First-principles data

compound; functional; B-H distance in the transition state (breaking bond) [Å]; magnitude of the transition state's imaginary frequency (rigid slab) [cm-1]; net Bader charge on the adsorbate in the transition state [e]; zero-point correction to the forward barrier [eV]
elementary step BH₃* + * → BH₂* + H* on Mo(110); rev-vdW-DF2; 1.78; 627; -0.86; -0.10